amorphous InGaZnO4, O atom (bonded to 1 In, 1 Ga and 2 Zn; 3.61 Å from the defect) at an O vacancy (charge 0; the missing O was bonded to 1 In and 3 Zn; nearest metals In at 1.6 Å, Zn at 1.8 Å, Zn at 2.2 Å, Zn at 2.6 Å and In at 3.2 Å) / HSE06 on r2SCAN geometries (remark: such values missed their lab check; a learned potential made the glass) / quadrupole coupling C_Q of ¹⁷O: -3.16 MHz
amorphous In-Ga-Zn-O (In:Ga:Zn = 2:1:1), O atom (bonded to 3 In; 3.20 Å from the defect) at interstitial H (charge +1; as a hydroxyl; nearest metals In at 2.7 Å, In at 2.7 Å, In at 2.8 Å, In at 3.2 Å and Ga at 3.4 Å) / r2SCAN meta-GGA (remark: such values missed their lab check; a learned potential made the glass) / quadrupole coupling C_Q of ¹⁷O: 3.78 MHz / field-gradient asymmetry η: 0.30
amorphous In-Ga-Zn-O (In:Ga:Zn = 3:1:2), O atom (bonded to 3 In and 1 Zn at 2.08 to 2.26 Å), defect-free, melt-quenched sample 3 / LAK on r2SCAN geometries (remark: such values missed their lab check; a learned potential made the glass) / quadrupole coupling C_Q of ¹⁷O: -2.64 MHz
amorphous In-Ga-Zn oxide (In:Ga:Zn = 4:1:1), O atom (bonded to 2 In and 1 Ga at 1.82 to 2.16 Å), defect-free, quenched sample 3 / HSE06 on r2SCAN geometries (remark: such values missed their lab check; a learned potential made the glass) / quadrupole coupling C_Q of ¹⁷O: 5.71 MHz
In-Zn-O in the amorphous phase (In:Zn at. ratio 1:3), O atom (bonded to 4 Zn; 3.02 Å from the defect) at an O vacancy (charge +2; the missing O was bonded to 4 Zn; nearest metals Zn at 2.4 Å, Zn at 2.5 Å, Zn at 2.5 Å, Zn at 2.6 Å and Zn at 2.8 Å) / HSE06 on r2SCAN geometries (remark: such values missed their lab check; a learned potential made the glass) / quadrupole coupling C_Q of ¹⁷O: 1.11 MHz
Ga-Zn-O in the amorphous phase (Ga:Zn at. ratio 2:1), O atom (bonded to 2 Ga and 1 Zn at 1.81 to 2.00 Å), defect-free, melt-quenched sample 1 / LAK on r2SCAN geometries (remark: such values missed their lab check; a learned potential made the glass) / quadrupole coupling C_Q of ¹⁷O: 4.86 MHz
amorphous In-Ga-Zn-O (In:Ga:Zn = 1:4:1), O atom (bonded to 2 Ga and 1 Zn; 3.54 Å from the defect) at an O vacancy (charge +2; the missing O was bonded to 2 In and 1 Ga; nearest metals Ga at 2.2 Å, In at 2.5 Å, In at 2.6 Å, Ga at 3.1 Å and In at 3.4 Å) / LAK on r2SCAN geometries (remark: such values missed their lab check; a learned potential made the glass) / quadrupole coupling C_Q of ¹⁷O: 4.73 MHz
Ga-Zn-O in the amorphous phase (Ga:Zn at. ratio 1:2), O atom (bonded to 4 Zn at 1.95 to 2.09 Å), defect-free, melt-quenched sample 2 / r2SCAN meta-GGA (remark: such values missed their lab check; a learned potential made the glass) / quadrupole coupling C_Q of ¹⁷O: -1.84 MHz / field-gradient asymmetry η: 0.49
amorphous In-Zn oxide (In:Zn = 2:1), O atom (bonded to 4 In; 2.46 Å from the defect) at interstitial H (charge -1; as H on metal; nearest metals In at 1.9 Å, In at 1.9 Å, In at 3.0 Å, In at 3.1 Å and In at 3.4 Å) / r2SCAN meta-GGA (remark: such values missed their lab check; a learned potential made the glass; the structure isn't a minimum in HSE06; usually not the lowest form at this charge) / quadrupole coupling C_Q of ¹⁷O: -2.08 MHz / field-gradient asymmetry η: 0.63
amorphous Ga2O3, O atom (bonded to 3 Ga; to 4 Ga without the defect; 2.76 Å from the defect) at interstitial H (charge -1; as H on metal; nearest metals Ga at 1.6 Å, Ga at 1.9 Å, Ga at 2.8 Å, Ga at 2.9 Å and Ga at 2.9 Å) / LAK on r2SCAN geometries (remark: such values missed their lab check; a learned potential made the glass; usually not the lowest form at this charge) / quadrupole coupling C_Q of ¹⁷O: 1.89 MHz
amorphous In-Ga-Zn-O (In:Ga:Zn = 5:1:6), O atom (bonded to 3 In and 1 Ga; 3.94 Å from the defect) at interstitial H (charge +1; as a hydroxyl; nearest metals Zn at 2.2 Å, Zn at 2.5 Å, In at 2.6 Å, In at 2.7 Å and Ga at 2.9 Å) / HSE06 on r2SCAN geometries (remark: such values missed their lab check; a learned potential made the glass) / quadrupole coupling C_Q of ¹⁷O: 2.00 MHz
amorphous In2O3, O atom (bonded to 4 In; 2.84 Å from the defect) at interstitial H (charge -1; as H on metal; nearest metals In at 1.8 Å, In at 2.0 Å, In at 2.2 Å, In at 3.0 Å and In at 3.4 Å) / LAK on r2SCAN geometries (remark: such values missed their lab check; a learned potential made the glass; usually not the lowest form at this charge; includes a lasting rearrangement of the glass) / quadrupole coupling C_Q of ¹⁷O: 2.92 MHz
amorphous In-Ga-Zn-O (In:Ga:Zn = 5:1:3), O atom (bonded to 2 In, 1 Ga and 1 Zn; 3.39 Å from the defect) at interstitial H (charge -1; as a hydroxyl; nearest metals Zn at 2.4 Å, In at 2.6 Å, In at 2.7 Å, In at 2.7 Å and In at 2.8 Å) / HSE06 on r2SCAN geometries (remark: such values missed their lab check; a learned potential made the glass; it may ionize in a larger cell; metals trap two of the electrons, and in HSE06 such forms are almost never as stable as charge +1) / quadrupole coupling C_Q of ¹⁷O: 0.72 MHz
In-Ga-O in the amorphous phase (In:Ga at. ratio 3:1), O atom (bonded to 4 In; to 3 In without the defect; 2.58 Å from the defect) at interstitial H (charge -1; as a hydroxyl; nearest metals In at 2.5 Å, In at 2.5 Å, In at 2.8 Å, In at 3.0 Å and In at 3.1 Å) / HSE06 on r2SCAN geometries (remark: such values missed their lab check; a learned potential made the glass; it may ionize in a larger cell; metals trap two of the electrons, and in HSE06 such forms are almost never as stable as charge +1; includes a lasting rearrangement of the glass) / quadrupole coupling C_Q of ¹⁷O: -2.63 MHz
amorphous In-Ga-Zn-O (In:Ga:Zn = 4:2:3), O atom (bonded to 2 In and 2 Zn at 1.94 to 2.23 Å), defect-free, melt-quenched sample 5 / r2SCAN with semicore states (remark: such values missed their lab check; a learned potential made the glass) / quadrupole coupling C_Q of ¹⁷O: -1.53 MHz
amorphous In-Ga-Zn-O (In:Ga:Zn = 10:1:1), O atom (bonded to 3 In; 3.75 Å from the defect) at interstitial H (charge -1; as a hydroxyl; nearest metals Ga at 2.4 Å, In at 2.8 Å, In at 3.0 Å, In at 3.1 Å and In at 3.1 Å) / HSE06 on r2SCAN geometries (remark: such values missed their lab check; a learned potential made the glass; metals trap two of the electrons, and in HSE06 such forms are almost never as stable as charge +1; includes a lasting rearrangement of the glass) / quadrupole coupling C_Q of ¹⁷O: 5.46 MHz
amorphous In-Ga-Zn oxide (In:Ga:Zn = 2:1:3), O atom (bonded to 1 In and 3 Zn; 2.96 Å from the defect) at interstitial H (charge +1; as a hydroxyl; nearest metals Zn at 2.3 Å, Zn at 2.3 Å, Zn at 2.7 Å, Zn at 2.7 Å and Ga at 2.8 Å) / r2SCAN meta-GGA (remark: such values missed their lab check; a learned potential made the glass) / quadrupole coupling C_Q of ¹⁷O: 2.58 MHz / field-gradient asymmetry η: 0.83
amorphous In-Ga-Zn oxide (In:Ga:Zn = 1:1:4), O atom (bonded to 1 In and 3 Zn at 1.96 to 2.11 Å) (the lower in coupling of 2 such), defect-free, quenched sample 4 / r2SCAN with semicore states (remark: such values missed their lab check; a learned potential made the glass; the sign means little, as η is near 1) / quadrupole coupling C_Q of ¹⁷O: -2.25 MHz
In-Ga-O in the amorphous phase (In:Ga at. ratio 1:2), O atom (bonded to 2 In and 1 Ga; 3.99 Å from the defect) at an O vacancy (charge 0; the missing O was bonded to 2 In and 2 Ga; nearest metals Ga at 1.5 Å, In at 1.9 Å, In at 2.3 Å, Ga at 2.5 Å and Ga at 3.4 Å) / r2SCAN meta-GGA (remark: such values missed their lab check; a learned potential made the glass) / quadrupole coupling C_Q of ¹⁷O: 4.78 MHz / field-gradient asymmetry η: 0.87
In-Zn-O in the amorphous phase (In:Zn at. ratio 1:2), O atom (bonded to 2 In and 2 Zn; 3.80 Å from the defect) at interstitial H (charge +1; as a hydroxyl; nearest metals Zn at 2.4 Å, Zn at 2.6 Å, Zn at 2.6 Å, In at 2.7 Å and In at 2.8 Å) / LAK on r2SCAN geometries (remark: such values missed their lab check; a learned potential made the glass) / quadrupole coupling C_Q of ¹⁷O: -3.53 MHz
amorphous In-Zn oxide (In:Zn = 1:5), O atom (bonded to 4 Zn; 3.89 Å from the defect) at interstitial H (charge -1; as H on metal; nearest metals Zn at 1.6 Å, Zn at 1.7 Å, Zn at 2.4 Å, Zn at 2.6 Å and Zn at 3.1 Å) / r2SCAN meta-GGA (remark: such values missed their lab check; a learned potential made the glass; usually not the lowest form at this charge) / quadrupole coupling C_Q of ¹⁷O: 2.95 MHz / field-gradient asymmetry η: 0.37
amorphous In-Ga oxide (In:Ga = 1:1), O atom (bonded to 3 In and 1 Ga; 3.62 Å from the defect) at an O vacancy holding two H (charge +2; as one H on metal and a hydroxyl; the missing O was bonded to 2 In and 1 Ga; nearest metals Ga at 1.9 Å, In at 2.3 Å, In at 2.3 Å, Ga at 3.6 Å and In at 3.7 Å) / r2SCAN meta-GGA (remark: such values missed their lab check; a learned potential made the glass) / quadrupole coupling C_Q of ¹⁷O: 2.27 MHz / field-gradient asymmetry η: 0.55
amorphous In-Ga-Zn oxide (In:Ga:Zn = 1:1:2), O atom (bonded to 1 In and 3 Zn; 2.58 Å from the defect) at an O vacancy holding one H (charge -1; as H on metal; the missing O was bonded to 2 In and 2 Zn; nearest metals Zn at 1.6 Å, In at 1.9 Å, Zn at 2.3 Å, In at 2.8 Å and Zn at 3.5 Å) / r2SCAN meta-GGA (remark: such values missed their lab check; a learned potential made the glass; metals trap two of the electrons, and in HSE06 such forms are almost never as stable as charge +1; the sign means little, as η is near 1) / quadrupole coupling C_Q of ¹⁷O: -1.87 MHz / field-gradient asymmetry η: 0.93
amorphous In-Ga-Zn-O (In:Ga:Zn = 2:2:1), O atom (bonded to 3 In; 3.53 Å from the defect) at interstitial H (charge +1; as a hydroxyl; nearest metals Ga at 2.4 Å, Zn at 2.6 Å, In at 2.7 Å, Ga at 2.8 Å and In at 2.9 Å) / HSE06 on r2SCAN geometries (remark: such values missed their lab check; a learned potential made the glass) / quadrupole coupling C_Q of ¹⁷O: 4.69 MHz
amorphous In-Ga-Zn-O (In:Ga:Zn = 2:3:1), O atom (bonded to 1 In and 2 Ga; 2.85 Å from the defect) at interstitial H (charge -1; as H on metal; nearest metals Ga at 1.8 Å, In at 2.0 Å, Ga at 2.8 Å, Ga at 3.0 Å and Ga at 3.2 Å) / HSE06 on r2SCAN geometries (remark: such values missed their lab check; a learned potential made the glass; usually not the lowest form at this charge) / quadrupole coupling C_Q of ¹⁷O: 6.59 MHz
amorphous In-Zn oxide (In:Zn = 1:1), O atom (bonded to 4 Zn at 1.90 to 2.10 Å), defect-free, quenched sample 1 / HSE06 on r2SCAN geometries (remark: such values missed their lab check; a learned potential made the glass) / quadrupole coupling C_Q of ¹⁷O: -2.01 MHz
amorphous In-Ga-Zn-O (In:Ga:Zn = 3:1:1), O atom (neighbours Ga at 1.84 Å (which has 5 O), Zn at 1.97 Å (5 O), In at 2.17 Å (6 O), In at 2.20 Å (4 O); 3.68 Å from the defect) at an O vacancy holding one H (charge -1; as H on metal; the missing O was bonded to 3 In; nearest metals In at 1.8 Å, In at 1.9 Å, In at 2.1 Å, Ga at 3.5 Å and In at 3.7 Å) / LAK on r2SCAN geometries (remark: such values missed their lab check; a learned potential made the glass; it may ionize in a larger cell; metals trap two of the electrons, and in HSE06 such forms are almost never as stable as charge +1) / quadrupole coupling C_Q of ¹⁷O: -1.84 MHz / field-gradient asymmetry η: 0.71
amorphous In-Ga-Zn-O (In:Ga:Zn = 1:3:2), O atom (bonded to 2 Ga and 1 Zn; 3.13 Å from the defect) at an O vacancy holding one H (charge -1; as H on metal; the missing O was bonded to 2 In and 1 Ga; nearest metals Ga at 1.8 Å, In at 1.8 Å, In at 2.0 Å, Ga at 3.2 Å and Ga at 3.2 Å) / LAK on r2SCAN geometries (remark: such values missed their lab check; a learned potential made the glass; it may ionize in a larger cell; metals trap two of the electrons, and in HSE06 such forms are almost never as stable as charge +1) / quadrupole coupling C_Q of ¹⁷O: 4.52 MHz